Relaxed structures from a DFT study of a Ge vacancy near the interface of HfO2 on Ge(001)

They can include metastable forms and reference structures, such as a clean host or a free molecule. Learned potentials proposed many of the starting structures, and made any amorphous part.

A periodic cell (Ge87H4Hf37O86, charge -2), relaxed in r2SCAN:
214
Lattice="11.3521 0 0 0 11.3521 0 -0.0988 -0.4446 27.7928" pbc="T T T"
Ge 0.346 2.409 0.494
Ge 8.161 5.489 0.532
Ge 5.866 7.915 0.496
Ge 11.128 8.722 0.482
Ge 2.651 0.014 0.634
Ge 5.107 3.201 0.633
Ge 3.281 4.97 0.608
Ge 8.818 11.243 0.689
Ge 9.834 6.983 1.693
Ge 7.093 9.749 1.717
Ge 4.213 1.345 1.936
Ge 1.466 4.057 1.943
Ge 4.199 6.85 1.93
Ge 6.932 4.051 2.031
Ge 1.319 9.854 2.008
Ge 10.096 1.358 2.089
Ge 11.302 5.569 3.175
Ge 5.677 11.192 3.207
Ge 2.791 8.364 3.292
Ge 8.496 8.378 3.259
Ge 8.495 2.707 3.367
Ge 2.79 2.644 3.454
Ge 5.639 5.559 3.457
Ge 0.021 11.225 3.538
Ge 7.085 1.217 4.716
Ge 9.923 4.188 4.722
Ge 1.365 6.932 4.694
Ge 4.248 9.808 4.696
Ge 4.217 4.102 4.816
Ge 7.09 7.011 4.775
Ge 9.879 9.761 4.785
Ge 1.432 1.283 4.925
Ge 5.684 2.668 6.155
Ge 11.322 2.76 6.207
Ge 2.784 5.54 6.168
Ge 8.52 5.591 6.18
Ge -0.018 8.348 6.162
Ge 5.66 8.422 6.172
Ge 2.877 11.191 6.24
Ge 8.473 11.194 6.188
Ge 4.307 1.287 7.636
Ge 9.895 1.294 7.582
Ge 7.091 4.128 7.565
Ge 1.406 4.151 7.642
Ge 4.202 6.993 7.559
Ge 9.93 6.976 7.639
Ge 1.405 9.759 7.602
Ge 7.077 9.808 7.639
Ge 2.856 2.708 9.032
Ge 8.513 2.736 9.014
Ge 5.639 5.568 8.955
Ge 2.816 8.362 9.05
Ge 11.314 11.203 8.989
Ge 5.688 -0.137 9.076
Ge 0.019 5.588 9.058
Ge 8.529 8.425 9.066
Ge 1.47 1.19 10.379
Ge 9.96 4.139 10.431
Ge 7.053 6.968 10.394
Ge 7.13 1.315 10.453
Ge 4.26 4.196 10.45
Ge 1.326 7.058 10.531
Ge 10.007 9.768 10.542
Ge 4.186 9.852 10.456
Ge 0.102 2.649 11.758
Ge 5.67 2.725 11.835
Ge 8.516 5.611 11.811
Ge 5.615 8.394 11.829
Ge 8.601 -0.067 11.903
Ge 2.777 5.611 11.882
Ge 2.558 10.959 11.974
Ge 0.27 8.672 12.147
Ge 4.042 1.317 12.996
Ge 7.249 4.036 13.192
Ge 9.982 7.047 13.215
Ge 7.038 9.906 13.196
Ge 10.215 1.227 13.332
Ge 1.369 4.123 13.256
Ge 4.064 7.135 13.338
Ge 5.44 -0.032 14.388
Ge 10.856 5.117 14.434
Ge 5.84 5.692 14.361
Ge 9.278 3.199 14.525
Ge 2.759 2.626 14.645
Ge 8.287 8.321 14.578
Ge 2.785 9.238 14.639
O 6.906 7.134 14.778
Ge 0.612 0.066 15.128
O 4.191 10.309 15.24
H 6.188 0.692 15.523
O 1.681 1.511 15.687
O 3.851 3.293 15.796
H 11.275 5.349 15.874
O 5.926 5.217 16.095
O 9.025 2.854 16.298
O 2.642 8.603 16.288
O 3.063 5.88 16.352
O 8.231 8.678 16.352
O 10.875 -0.047 16.558
O 8.556 5.856 16.814
Hf 6.6 7.103 16.919
O 5.187 8.363 16.922
O -0.044 8.159 17.032
O 8.009 0.353 17.208
Hf 7.638 4.051 17.309
O 4.329 0.698 17.445
Hf 4.032 4.562 17.44
Hf 1.81 7.055 17.421
O 5.87 3.088 17.497
Hf 4.076 9.947 17.477
O 2.059 10.722 17.546
O 0.244 5.786 17.803
Hf 2.403 1.346 17.938
O 2.23 3.391 17.934
Hf 6.304 1.179 18.014
Hf 9.824 1.547 17.998
Hf 9.863 6.96 18.071
Hf 0.215 9.935 18.136
Hf 8.122 9.88 18.151
O 6.09 10.358 18.293
O 5.531 5.941 18.405
O 7.686 7.638 18.586
O 0.48 1.265 18.701
O 8.101 2.383 18.753
O 10.398 3.505 18.789
O 2.722 5.714 18.836
O 9.731 -0.254 18.884
O 1.729 8.401 18.955
O 9.863 8.818 18.989
Hf 0.874 4.335 19.125
O 7.83 4.846 19.062
O 3.913 9.864 19.512
O 5.758 1.029 19.912
O 2.844 1.151 19.907
O 4.225 3.784 19.879
O 10.07 6.211 19.923
Hf 6.729 6.401 19.956
O 0.507 10.364 20.116
O 7.721 10.205 20.159
Hf 9.051 3.882 20.396
O 5.976 8.194 20.541
Hf 5.693 10.272 20.544
O 1.227 3.028 20.715
Hf 2.374 9.14 20.748
O 10.134 1.67 20.826
Hf 3.346 5.47 20.779
Hf 0.855 1.006 20.89
Hf 4.421 2.131 20.938
O 1.201 5.535 20.874
Hf 9.596 10.229 20.898
O 7.895 5.434 21.344
O 3.325 7.399 21.29
O 5.327 5.784 21.479
O 10.422 4.429 21.792
Hf 10.797 6.652 21.798
O 9.418 8.454 21.851
O 8.044 3 22.017
O 0.788 8.281 21.993
O 4.158 9.602 21.996
O 1.94 10.857 22.056
O 5.388 0.355 22.278
O 10.798 -0.299 22.374
O 8.317 0.07 22.426
Hf 5.121 7.784 22.384
O 3.158 1.78 22.478
Hf 0.915 4.012 22.513
O 2.962 4.461 22.506
O 5.286 3.171 22.593
Hf 9.477 1.678 22.738
Hf 6.768 4.524 22.729
O 6.699 9.208 22.819
O 0.32 2.011 23.055
Hf 3.591 -0.107 23.314
O 9.494 6.431 23.392
O 6.711 6.71 23.354
Hf 0.609 9.734 23.407
O 0.663 5.841 23.458
Hf 8.339 8.175 23.674
Hf 6.735 -0.252 23.786
Hf 3.688 3.261 23.965
O 2.489 9.689 24.184
O 4.554 7.489 24.317
O 9.592 3.404 24.418
O 10.342 8.937 24.422
O 1.647 3.676 24.568
O 9.776 0.954 24.726
O 7.31 4.627 24.666
O 4.948 10.505 24.688
O 7.171 1.521 24.754
O 2.854 1.39 24.866
O 4.73 4.723 24.878
O 8.049 9.917 24.904
Hf 0.849 1.671 25.026
O 0.452 -0.341 25.129
Hf 9.272 5.383 25.065
Hf 6.008 6.277 25.266
Hf 1.365 5.714 25.389
O 8.059 7.033 25.478
Hf 3.619 8.821 25.587
Hf 9.841 10.485 25.615
Hf 8.636 2.285 25.793
O 2.15 7.479 25.764
O 10.933 5.722 26.129
O 11.011 2.322 26.652
O 5.207 7.782 26.657
O 8.612 4.091 26.939
O 2.475 4.825 26.86
O 8.637 0.46 27.015
H 5.499 2.352 27.024
H 0.392 7.927 26.98
O 3.307 9.934 27.23
O 6.682 6.011 27.607
O 9.925 9.649 27.61
O 1.465 0.792 27.652

A periodic cell (Ge87H4Hf37O86, charge -3, net moment 1 μB), relaxed in r2SCAN:
214
Lattice="11.3521 0 0 0 11.3521 0 -0.0988 -0.4446 27.7928" pbc="T T T"
Ge 0.359 2.417 0.498
Ge 8.167 5.494 0.531
Ge 5.874 7.913 0.49
Ge 11.128 8.731 0.51
Ge 2.657 0.027 0.634
Ge 5.119 3.203 0.647
Ge 3.299 4.979 0.604
Ge 8.822 11.254 0.698
Ge 9.834 6.989 1.717
Ge 7.097 9.751 1.723
Ge 1.48 4.071 1.941
Ge 4.215 6.852 1.939
Ge 4.221 1.347 1.951
Ge 6.945 4.058 2.043
Ge 1.329 9.87 2.024
Ge 10.108 1.368 2.098
Ge 11.315 5.573 3.194
Ge 5.686 11.191 3.226
Ge 2.806 8.372 3.302
Ge 8.495 8.384 3.283
Ge 8.51 2.717 3.386
Ge 2.8 2.659 3.467
Ge 5.655 5.566 3.477
Ge 0.031 11.24 3.561
Ge 7.095 1.224 4.734
Ge 1.385 6.939 4.712
Ge 4.261 9.804 4.723
Ge 4.231 4.11 4.842
Ge 9.94 4.195 4.751
Ge 7.102 7.013 4.812
Ge 9.884 9.771 4.806
Ge 1.446 1.3 4.95
Ge 5.699 2.671 6.186
Ge -0.011 2.772 6.247
Ge 2.806 5.556 6.199
Ge 8.543 5.595 6.22
Ge -0.007 8.354 6.179
Ge 5.662 8.413 6.214
Ge 8.476 11.2 6.216
Ge 2.895 11.203 6.265
Ge 9.902 1.301 7.613
Ge 7.103 4.133 7.601
Ge 4.223 6.98 7.631
Ge 1.419 9.761 7.618
Ge 4.328 1.28 7.679
Ge 1.435 4.17 7.683
Ge 9.964 6.987 7.683
Ge 7.081 9.809 7.674
Ge 5.667 5.54 9.032
Ge -0.024 11.203 9.007
Ge 2.913 2.745 9.064
Ge 8.517 2.734 9.051
Ge 0.07 5.62 9.118
Ge 2.817 8.385 9.091
Ge 8.521 8.404 9.091
Ge 5.691 11.197 9.138
Ge 1.456 1.25 10.356
Ge 9.982 4.154 10.445
Ge 7.153 1.29 10.505
Ge 7.002 7.048 10.465
Ge 4.271 9.743 10.544
Ge 9.953 9.824 10.55
Ge 4.247 4.214 10.568
Ge 1.504 6.97 10.634
Ge 0.13 2.702 11.777
Ge 8.501 5.619 11.776
Ge 2.748 -0.187 11.865
Ge 5.689 2.676 11.891
Ge 8.558 -0.086 12.009
Ge 0.101 8.499 12.027
Ge 5.418 8.145 12.075
Ge 3.164 5.848 12.162
Ge 4.186 1.233 13.226
Ge 7.276 4.042 13.208
Ge 1.482 4.213 13.16
Ge 6.859 9.928 13.206
Ge 10.198 1.301 13.33
Ge 9.915 7.01 13.28
Ge 1.719 9.662 13.609
Ge 5.722 5.639 14.332
Ge 10.933 5.101 14.403
Ge 9.281 3.253 14.487
Ge 8.194 8.353 14.513
Ge 2.742 2.657 14.619
O 6.949 7.026 14.772
Ge 5.215 10.999 14.778
Ge 0.459 0.178 14.972
Ge 3.835 7.517 15.346
H 7.224 0.75 15.507
O 6.3 1.03 15.597
O 1.648 1.482 15.65
H -0.023 5.37 15.844
O 3.744 3.367 15.861
O 6.023 5.13 16.155
O 9 2.84 16.271
O 3.203 6.063 16.398
O 2.725 8.569 16.43
O 8.218 8.616 16.352
O 10.869 -0.064 16.499
O 5.141 8.232 16.616
O 8.562 5.821 16.858
Hf 6.713 7.018 16.876
O -0.045 8.164 17.052
O 8.087 0.286 17.196
Hf 7.597 4.005 17.284
O 4.246 0.658 17.39
Hf 4.034 9.93 17.426
Hf 4.089 4.486 17.533
Hf 1.736 7.103 17.539
O 5.777 3.097 17.634
O 2.044 10.671 17.582
Hf 6.272 1.126 17.831
O 0.205 5.778 17.843
Hf 2.338 1.329 17.857
Hf 9.79 1.529 17.941
O 2.203 3.384 17.949
Hf 9.848 6.956 18.084
Hf 8.133 9.841 18.14
Hf 0.177 9.973 18.13
O 6.074 10.266 18.168
O 5.479 6.002 18.41
O 7.679 7.614 18.587
O 0.446 1.255 18.66
O 8.051 2.327 18.68
O 10.352 3.485 18.796
O 2.687 5.694 18.825
O 9.74 -0.264 18.876
O 9.851 8.814 18.991
Hf 0.837 4.298 19.125
O 7.753 4.798 19.058
O 1.611 8.364 19.053
O 3.9 9.77 19.44
O 5.664 0.954 19.777
O 4.198 3.803 19.822
O 2.81 1.147 19.854
O 10.005 6.21 19.937
Hf 6.699 6.388 19.95
O 7.694 10.22 20.128
O 0.49 10.389 20.121
Hf 9.009 3.877 20.392
O 5.978 8.19 20.534
Hf 5.669 10.272 20.481
O 1.205 3.025 20.714
O 10.13 1.623 20.839
Hf 4.412 2.105 20.846
Hf 3.314 5.485 20.77
Hf 2.353 9.151 20.77
Hf 0.858 1.002 20.888
O 1.166 5.54 20.862
Hf 9.58 10.275 20.902
O 7.854 5.409 21.344
O 3.304 7.404 21.305
O 5.294 5.787 21.477
O 10.396 4.418 21.776
Hf 10.786 6.662 21.787
O 9.421 8.482 21.847
O 4.163 9.618 21.947
O 8.033 2.986 22.019
O 0.787 8.282 22.002
O 1.937 10.856 22.05
O 5.407 0.357 22.221
O 10.801 -0.314 22.401
O 8.328 0.064 22.401
O 3.165 1.769 22.411
Hf 5.122 7.789 22.374
O 5.271 3.153 22.514
Hf 0.884 4.013 22.512
O 2.932 4.452 22.47
Hf 9.477 1.682 22.748
Hf 6.733 4.513 22.738
O 6.699 9.204 22.823
O 0.323 2.008 23.049
Hf 3.604 -0.099 23.283
O 6.711 6.711 23.338
O 9.489 6.437 23.373
Hf 0.607 9.728 23.425
O 0.649 5.837 23.453
Hf 8.343 8.186 23.663
Hf 6.741 -0.245 23.753
Hf 3.685 3.248 23.901
O 2.512 9.693 24.157
O 4.561 7.501 24.307
O 9.62 3.411 24.414
O 10.347 8.927 24.438
O 1.652 3.673 24.555
O 9.816 0.96 24.729
O 7.227 1.528 24.707
O 7.331 4.629 24.661
O 4.961 10.534 24.658
O 2.858 1.386 24.808
O 4.773 4.717 24.756
O 8.061 9.938 24.883
Hf 0.846 1.663 25.024
O 0.468 -0.354 25.145
Hf 9.281 5.388 25.055
Hf 6.021 6.285 25.252
Hf 1.373 5.71 25.384
O 8.06 7.042 25.46
Hf 3.616 8.824 25.584
Hf 9.846 10.485 25.625
O 2.146 7.489 25.733
Hf 8.666 2.291 25.798
O 10.943 5.716 26.122
O 11.017 2.327 26.648
O 5.205 7.78 26.646
O 2.527 4.848 26.833
O 8.624 4.098 26.929
O 8.646 0.467 27.008
H 5.511 2.358 27.034
H 0.384 7.923 27.008
O 3.297 9.95 27.208
O 1.484 0.813 27.634
O 6.691 6.012 27.582
O 9.929 9.657 27.611

A periodic cell (Ge87H4Hf37O86, charge -3, net moment 1 μB), relaxed in r2SCAN:
214
Lattice="11.3521 0 0 0 11.3521 0 -0.0988 -0.4446 27.7928" pbc="T T T"
Ge 0.359 2.416 0.491
Ge 8.173 5.496 0.524
Ge 5.876 7.919 0.487
Ge 11.133 8.735 0.496
Ge 2.661 0.025 0.634
Ge 5.123 3.208 0.641
Ge 3.299 4.982 0.611
Ge 8.825 11.253 0.692
Ge 9.844 6.99 1.703
Ge 7.104 9.753 1.718
Ge 4.229 1.35 1.944
Ge 1.483 4.066 1.942
Ge 4.221 6.856 1.936
Ge 6.95 4.062 2.037
Ge 1.329 9.871 2.018
Ge 10.112 1.366 2.091
Ge 11.323 5.577 3.184
Ge 5.696 11.197 3.217
Ge 2.811 8.376 3.293
Ge 8.505 8.386 3.271
Ge 8.517 2.719 3.376
Ge 2.809 2.659 3.463
Ge 5.662 5.57 3.47
Ge 0.036 11.243 3.555
Ge 7.107 1.226 4.726
Ge 9.949 4.197 4.737
Ge 1.395 6.941 4.702
Ge 4.269 9.812 4.708
Ge 4.241 4.113 4.834
Ge 7.111 7.017 4.799
Ge 9.893 9.771 4.797
Ge 1.454 1.301 4.942
Ge 5.712 2.675 6.174
Ge 0.002 2.779 6.235
Ge 2.815 5.56 6.19
Ge 8.555 5.6 6.204
Ge 0.006 8.357 6.167
Ge 5.671 8.424 6.194
Ge 8.491 11.204 6.208
Ge 2.908 11.209 6.253
Ge 9.922 1.306 7.602
Ge 7.122 4.136 7.584
Ge 4.233 6.995 7.61
Ge 1.436 9.765 7.604
Ge 4.335 1.292 7.665
Ge 1.444 4.173 7.674
Ge 9.978 6.986 7.664
Ge 7.09 9.814 7.656
Ge 0.008 -0.139 8.993
Ge 8.544 2.746 9.038
Ge 5.684 5.557 8.994
Ge 5.7 -0.145 9.114
Ge 2.925 2.753 9.058
Ge 0.079 5.622 9.108
Ge 2.825 8.389 9.084
Ge 8.535 8.407 9.063
Ge 1.482 1.252 10.365
Ge 7.033 7.034 10.433
Ge 7.159 1.307 10.469
Ge 10.008 4.154 10.45
Ge 4.256 4.258 10.531
Ge 4.292 9.752 10.521
Ge 9.974 9.825 10.506
Ge 1.504 6.973 10.625
Ge 0.165 2.707 11.793
Ge 5.73 2.754 11.826
Ge 8.513 5.613 11.774
Ge 8.602 -0.058 11.939
Ge 2.778 11.16 11.877
Ge 5.431 8.124 12.026
Ge 0.089 8.49 12.007
Ge 3.183 5.875 12.161
Ge 4.178 1.376 13.142
Ge 6.99 9.837 13.082
Ge 7.261 4.09 13.235
Ge 1.508 4.239 13.194
Ge 10.189 1.3 13.308
Ge 9.927 6.987 13.282
Ge 1.677 9.661 13.586
Ge 5.651 5.676 14.347
Ge 5.541 -0.097 14.445
Ge 10.93 5.083 14.417
Ge 9.272 3.239 14.48
Ge 8.22 8.311 14.541
Ge 2.693 2.632 14.672
O 6.907 7.052 14.767
Ge 0.395 0.125 14.933
Ge 4.008 8.3 15.11
O 4.325 10.247 15.305
H 6.321 0.683 15.528
O 1.56 1.435 15.571
H -0.05 5.342 15.864
O 3.575 3.003 16.14
O 5.976 5.132 16.133
O 9.017 2.833 16.266
O 8.244 8.612 16.347
O 3.075 5.832 16.404
O 10.838 -0.119 16.457
O 2.779 8.56 16.458
O 5.214 8.314 16.654
O 8.553 5.831 16.825
Hf 6.669 7.008 16.885
O -0.015 8.173 17.01
O 7.994 0.316 17.186
Hf 7.605 4.006 17.255
O 4.322 0.684 17.442
O 5.84 3.045 17.526
Hf 1.806 7.058 17.456
Hf 4.037 9.992 17.493
Hf 3.982 4.531 17.558
O 2.072 10.753 17.573
Hf 2.395 1.444 17.754
O 0.211 5.792 17.778
Hf 9.807 1.535 17.941
Hf 6.294 1.137 17.988
Hf 9.87 6.978 18.033
O 2.094 3.454 18.075
Hf 8.123 9.848 18.132
Hf 0.225 9.966 18.096
O 6.071 10.28 18.266
O 5.45 6.01 18.405
O 0.464 1.25 18.597
O 7.669 7.612 18.579
O 8.082 2.338 18.739
O 9.732 -0.271 18.818
O 10.336 3.479 18.799
O 2.68 5.757 18.889
O 7.72 4.803 19.029
O 1.659 8.398 18.996
O 9.862 8.809 18.969
Hf 0.743 4.404 19.198
O 3.901 9.852 19.53
O 2.822 1.215 19.795
O 4.213 3.816 19.841
O 5.733 0.994 19.887
O 10.065 6.177 19.885
Hf 6.679 6.393 19.938
O 7.728 10.216 20.134
O 0.463 10.384 20.107
Hf 8.966 3.865 20.36
O 5.965 8.187 20.538
Hf 5.7 10.258 20.55
O 1.188 3.046 20.729
Hf 0.908 1.018 20.803
O 10.153 1.534 20.812
Hf 3.31 5.479 20.805
Hf 2.35 9.136 20.753
Hf 4.388 2.124 20.869
O 1.162 5.571 20.931
Hf 9.622 10.278 20.87
O 7.854 5.414 21.317
O 3.304 7.4 21.315
O 5.294 5.782 21.486
O 10.385 4.388 21.738
Hf 10.767 6.657 21.776
O 9.415 8.472 21.831
O 8.031 2.976 22.002
O 0.77 8.269 21.998
O 4.155 9.596 22
O 1.93 10.854 22.022
O 5.381 0.356 22.265
O 10.767 -0.352 22.436
O 8.297 0.081 22.418
O 3.141 1.768 22.416
Hf 5.111 7.783 22.387
O 5.26 3.168 22.539
Hf 0.861 4.002 22.536
O 2.912 4.45 22.507
Hf 9.492 1.658 22.72
Hf 6.745 4.51 22.724
O 6.688 9.217 22.796
O 0.311 2 23.066
Hf 3.583 -0.11 23.288
O 6.707 6.711 23.338
O 9.458 6.426 23.352
Hf 0.589 9.711 23.419
O 0.59 5.817 23.485
Hf 8.335 8.186 23.641
Hf 6.727 -0.238 23.776
Hf 3.678 3.249 23.928
O 2.486 9.699 24.173
O 4.553 7.487 24.317
O 9.605 3.411 24.406
O 10.334 8.909 24.443
O 1.64 3.669 24.582
O 9.772 0.955 24.718
O 7.323 4.625 24.651
O 4.94 10.507 24.675
O 2.855 1.385 24.821
O 7.163 1.529 24.755
O 4.751 4.709 24.813
O 8.041 9.921 24.882
Hf 0.843 1.656 25.026
Hf 9.282 5.39 25.044
O 0.443 -0.354 25.147
Hf 6.019 6.277 25.254
Hf 1.352 5.709 25.399
O 8.056 7.033 25.455
Hf 3.615 8.828 25.578
Hf 9.828 10.481 25.612
O 2.137 7.485 25.729
Hf 8.639 2.293 25.782
O 10.923 5.723 26.146
O 11.012 2.32 26.648
O 5.207 7.782 26.647
O 8.615 4.097 26.925
O 2.499 4.855 26.858
O 8.639 0.463 27.008
H 5.514 2.361 27.031
H 0.4 7.935 26.997
O 3.3 9.936 27.221
O 1.49 0.813 27.639
O 6.694 6.016 27.591
O 9.926 9.653 27.606

A periodic cell (Ge87H4Hf37O86, charge -3, net moment 1 μB), relaxed in r2SCAN:
214
Lattice="11.3521 0 0 0 11.3521 0 -0.0988 -0.4446 27.7928" pbc="T T T"
Ge 0.341 2.413 0.493
Ge 8.154 5.492 0.53
Ge 5.86 7.917 0.494
Ge 11.12 8.725 0.482
Ge 2.645 0.019 0.629
Ge 5.101 3.204 0.631
Ge 3.274 4.973 0.612
Ge 8.81 11.246 0.691
Ge 9.828 6.985 1.693
Ge 7.087 9.75 1.717
Ge 4.207 1.347 1.933
Ge 1.461 4.058 1.946
Ge 4.196 6.851 1.931
Ge 6.927 4.052 2.03
Ge 1.313 9.859 2.005
Ge 10.092 1.36 2.089
Ge 11.296 5.571 3.175
Ge 5.67 11.194 3.206
Ge 2.786 8.367 3.288
Ge 8.491 8.379 3.26
Ge 8.49 2.709 3.367
Ge 2.785 2.643 3.456
Ge 5.636 5.56 3.459
Ge 0.016 11.227 3.539
Ge 7.079 1.219 4.716
Ge 9.918 4.19 4.723
Ge 1.361 6.936 4.691
Ge 4.243 9.808 4.695
Ge 4.213 4.101 4.818
Ge 7.088 7.011 4.778
Ge 9.873 9.763 4.786
Ge 1.427 1.284 4.928
Ge 5.68 2.667 6.159
Ge 11.316 2.761 6.21
Ge 2.779 5.544 6.165
Ge 8.518 5.592 6.185
Ge -0.02 8.351 6.161
Ge 5.656 8.423 6.173
Ge 2.871 11.188 6.24
Ge 8.464 11.196 6.189
Ge 4.301 1.277 7.636
Ge 9.886 1.296 7.584
Ge 7.088 4.128 7.568
Ge 1.406 4.154 7.639
Ge 4.2 6.991 7.559
Ge 9.934 6.978 7.642
Ge 1.4 9.76 7.608
Ge 7.072 9.807 7.643
Ge 11.31 -0.141 8.987
Ge 2.854 2.707 9.02
Ge 8.504 2.736 9.018
Ge 5.638 5.566 8.956
Ge 0.025 5.591 9.062
Ge 2.816 8.361 9.05
Ge 8.533 8.428 9.062
Ge 5.673 11.202 9.085
Ge 1.473 1.196 10.371
Ge 9.964 4.139 10.431
Ge 4.253 4.187 10.444
Ge 7.051 6.981 10.388
Ge 7.114 1.308 10.454
Ge 1.344 7.052 10.542
Ge 4.176 9.836 10.48
Ge 10.001 9.78 10.543
Ge 0.087 2.639 11.75
Ge 5.662 2.719 11.838
Ge 8.52 5.614 11.792
Ge 5.607 8.362 11.84
Ge 8.597 -0.047 11.903
Ge 2.806 5.6 11.883
Ge 2.52 10.952 11.966
Ge 0.28 8.689 12.131
Ge 4.023 1.303 12.999
Ge 7.275 4.022 13.184
Ge 1.371 4.116 13.236
Ge 9.992 7.052 13.199
Ge 7.035 9.902 13.182
Ge 10.242 1.195 13.349
Ge 4.087 7.085 13.385
Ge 5.885 5.657 14.334
Ge 5.434 -0.044 14.385
Ge 10.853 5.107 14.411
Ge 9.29 3.176 14.492
Ge 8.297 8.325 14.566
Ge 2.745 2.627 14.652
Ge 2.786 9.196 14.652
O 6.926 7.128 14.77
Ge 0.626 0.049 15.15
O 4.198 10.307 15.26
H 6.188 0.7 15.506
O 1.667 1.547 15.723
O 3.845 3.3 15.799
H 11.275 5.347 15.849
O 5.955 5.206 16.088
O 9.023 2.855 16.281
O 2.676 8.604 16.341
O 3.063 5.885 16.361
O 8.246 8.674 16.352
O 10.853 -0.006 16.586
O 8.57 5.858 16.819
Hf 6.613 7.099 16.9
O 5.221 8.378 16.925
O -0.038 8.174 17.032
O 7.999 0.346 17.199
Hf 7.642 4.051 17.286
Hf 4.034 4.566 17.434
Hf 1.815 7.064 17.433
O 4.326 0.706 17.451
O 5.871 3.09 17.498
Hf 4.08 9.949 17.463
O 2.051 10.727 17.561
O 0.243 5.794 17.804
Hf 2.401 1.354 17.921
O 2.233 3.402 17.95
Hf 6.306 1.186 18.011
Hf 9.831 1.544 17.97
Hf 9.867 6.972 18.061
Hf 8.116 9.881 18.147
Hf 0.205 9.953 18.136
O 6.087 10.365 18.306
O 5.526 5.947 18.396
O 7.688 7.636 18.582
O 0.481 1.272 18.714
O 8.105 2.377 18.742
O 10.4 3.506 18.783
O 2.722 5.722 18.845
O 9.717 -0.24 18.893
O 1.704 8.396 18.978
O 9.859 8.829 18.989
Hf 0.871 4.344 19.123
O 7.818 4.834 19.053
O 3.905 9.859 19.509
O 5.759 1.037 19.914
O 2.842 1.16 19.908
O 4.228 3.792 19.89
O 10.066 6.221 19.917
Hf 6.726 6.401 19.94
O 0.493 10.371 20.122
O 7.717 10.202 20.163
Hf 9.045 3.873 20.381
O 5.974 8.196 20.538
Hf 5.688 10.276 20.532
O 1.228 3.039 20.72
Hf 2.368 9.144 20.746
O 10.137 1.687 20.836
Hf 3.342 5.474 20.783
Hf 0.855 1.015 20.879
Hf 4.416 2.132 20.934
O 1.195 5.543 20.879
Hf 9.593 10.234 20.893
O 7.892 5.435 21.332
O 3.321 7.403 21.297
O 5.324 5.789 21.476
O 10.415 4.432 21.785
Hf 10.789 6.653 21.79
O 9.414 8.457 21.852
O 8.038 3.002 22.012
O 0.78 8.284 21.998
O 4.158 9.607 21.995
O 1.935 10.862 22.054
O 5.385 0.36 22.28
O 10.789 -0.293 22.377
O 8.309 0.08 22.428
Hf 5.122 7.788 22.377
O 3.157 1.784 22.483
Hf 0.906 4.016 22.515
O 2.954 4.469 22.514
O 5.281 3.18 22.597
Hf 9.475 1.686 22.739
Hf 6.767 4.53 22.719
O 6.697 9.21 22.823
O 0.317 2.018 23.066
Hf 3.589 -0.104 23.308
O 9.485 6.432 23.389
O 6.708 6.712 23.351
Hf 0.602 9.741 23.403
O 0.652 5.843 23.462
Hf 8.336 8.179 23.671
Hf 6.731 -0.248 23.782
Hf 3.685 3.267 23.966
O 2.482 9.695 24.182
O 4.551 7.493 24.313
O 9.579 3.405 24.415
O 10.337 8.94 24.424
O 1.643 3.682 24.575
O 9.764 0.956 24.727
O 7.301 4.631 24.66
O 4.942 10.506 24.687
O 7.155 1.522 24.764
O 2.853 1.396 24.87
O 4.718 4.727 24.893
O 8.044 9.92 24.905
Hf 0.851 1.674 25.031
O 0.446 -0.335 25.13
Hf 9.264 5.385 25.061
Hf 6.002 6.28 25.263
Hf 1.357 5.717 25.389
O 8.054 7.035 25.477
Hf 3.615 8.825 25.581
Hf 9.835 10.489 25.616
Hf 8.626 2.285 25.794
O 2.146 7.482 25.757
O 10.923 5.724 26.127
O 11.005 2.328 26.651
O 5.202 7.787 26.654
O 8.603 4.093 26.935
O 2.459 4.836 26.869
O 8.631 0.464 27.017
H 5.491 2.356 27.021
H 0.382 7.928 26.98
O 3.3 9.938 27.224
O 1.462 0.801 27.644
O 6.676 6.013 27.602
O 9.918 9.653 27.608
